First-principles data

| formula | symmetry | case | method | remark | result | experimental value |
|---|---|---|---|---|---|---|
| (11-20) ordered Hf0.5Zr0.5N surface | P-6m2 | 9.4 Å thick | DFT-LDA | - | density of states within about 0.2 eV of the Fermi level 0.496 states/eV per atom | - |
| selenium | P3121 | S substitutional, on 1 of 27 sublattice sites | PBE+D3(BJ) | - | substitution energy 0.01 eV | - |
| ordered Sn0.125Ge0.875 | Amm2 | As substitutional on Ge (site 2 of 5), dopant: As, 7.14% | r2SCAN meta-GGA | - | lattice constant a 4.131 Å; lattice constant b 8.199 Å; lattice constant c 11.69 Å; mean distance from the doped site to its 4 nearest neighbours 2.553 Å; change in volume per atom 1.649 % | - |
| rock-salt zirconium mononitride | - | - | vdW-DF-cx | - | density of states within about 0.4 eV of the Fermi level 0.308 states/eV per atom | - |
| CeRuPO | P4/nmm | - | DFT (PBEsol) | - | volume 15.5 Å³/atom | - |
| Al2PSb | R3m | (11-20) surface, 14.4 Å film | HSE06 hybrid DFT | - | calculated band gap 0.86 eV | - |
| (10-10) PtPdSi surface | P-62m | 16.7 Å thick | PET-OMAD-S (machine-learned potential) | - | surface energy 1.83 J/m2 | - |
| ordered AgTaS1.5Te1.5 | Amm2 | Cd substitutional on Ag, on 1 of 6 sublattice sites | PET-OMAD-S (machine-learned potential) | - | substitution energy -0.24 eV | - |
| CuGaOS | P3m1 | - | DFT (PBEsol) | - | volume 14.8 Å³/atom | - |
| ordered Ga0.5Al0.5N | P3m1 | Mn substitutional on Al (site 2 of 2), 25% Mn-doped, under +2% (0001) epitaxial strain | revPBE | - | net spin moment of the cell 4 μB; largest spin moment on one atom 3.755 μB | - |
| PtCu2Al2 | - | thin film exposing the (001) face, ~13 Å thick ({110} of the parent tetragonal lattice) | AM05 | - | work function 3.53 eV | - |
| CZTSe | I-42m | Br substitutional on Se, on 1 of 16 sublattice sites | DFT-LDA | doubtful: it includes the strain energy of another functional's geometry | substitution energy -0.14 eV | - |
| WIr | - | (100) film, about 11 Å thick, with Rh for the outermost Ir | DFT (PBEsol) | - | work function 4.94 eV | - |
| Cs2Rb2Cl3Br | Pmm2 | Te substituting for Cl (next to 4 Br, 2 Cl, 4 Cs and 4 Rb), under +0.8% of biaxial strain in the (100) plane ({110} on the underlying tetragonal axes), 8.33% Te | DFT (PBE) | - | net spin moment of the cell 1 μB | - |
| B19 MoIr | Pmma | - | DFT (PBEsol) | - | calculated band gap 0.00 eV | band gap 0 eV (a metal, no gap) |
| sodium orthoantimonate | P2/c | - | DFT (PBEsol) | - | mean distance from Na to its 2 nearest neighbours 2.300 Å | - |
| ZrSSe | P3m1 | sheet, 1 layer | PBE+D3(BJ) | - | mean distance to the nearest neighbour 2.603 Å; height between the outermost atoms 3.051 Å; lattice constant a 3.701 Å | - |
| (10-10) In3Al3SbP2As3 surface | P31m | 12.4 Å thick | r2SCAN meta-GGA | - | electron affinity 3.82 eV | - |
| HfOs | R-3m | with +2% equibiaxial strain applied parallel to (111) | DFT (PBE) | - | lattice constant a 4.695 Å; lattice constant c 5.550 Å | - |
| ordered Hf0.4Zr0.2Ti0.4N | C2/m | - | DFT (PBEsol) | - | volume 10.7 Å³/atom | - |
| ordered NaAgSe0.25S0.25Te0.5 | I4mm | - | WC | doubtful: the gap is so narrow that the bands may be crossed or inverted | calculated band gap 0.09 eV | - |
| 6H-CdI2 | P3m1 | sheet, 3 layers | r²SCAN+D4 | - | ionization potential 6.57 eV | - |
| W3CrMo2N6 | R3 | - | PET-OMat-S (machine-learned potential) | - | volume 9.8 Å³/atom | - |
| (10-10) hexagonal cadmium telluride surface | - | 4.0 Å thick | PBE+D3 | doubtful: it includes the strain energy of another functional's geometry | surface energy 0.36 J/m2 | - |
| (010) SnSi2 surface | Imm2 | H-terminated 18.6 Å slab | HSE06@PBE | - | calculated band gap 1.02 eV | - |
| (100) RuIr surface | C2/m | 4.4 Å thick | DFT (PBEsol) | - | surface energy 2.73 J/m2 | - |
| Rh2O3 | R-3c | (0001) surface, 18.7 Å film | DFT (PBE) | - | ionization potential 4.95 eV | - |
| ZrTiSnSe6 | Cm | sheet, 2 layers | PBE+D3(BJ) | - | mean distance to the nearest neighbour 2.608 Å; height between the outermost atoms 9.357 Å; mean spacing of the layers 6.024 Å | - |
| (010) ordered Hf0.5Ti0.5Si2 surface | Amm2 | 5.4 Å thick | DFT (PBE) | - | surface energy 2.01 J/m2 | - |
| TiTaSi4 | F222 | neutral Ta monovacancy, periodic cell with 36 atoms | DFT (PBEsol) | - | density of states within about 0.4 eV of the Fermi level 0.333 states/eV per atom | - |
| SnSSe | P3m1 | Te substitutional on Se (site 2 of 3), on 1 of 12 sublattice sites | PET-OMat-S+D3(BJ) (machine-learned potential) | - | substitution energy 0.60 eV | - |
| ordered Zn0.25Cd0.25Hg0.5S | P-42m | - | Stillinger-Weber (force field) | - | shear modulus (Hill average) 27.58 GPa; Young's modulus (Hill average) 72.80 GPa; highest zone-centre vibration of the computed cell 412.1 cm⁻¹; energy of mixing from CdHg3S4 and Zn3CdS4 in the P-43m structure 10.63 meV/atom; Poisson's ratio (Hill average) 0.320; longitudinal speed of sound in a polycrystal 4.099 km/s | - |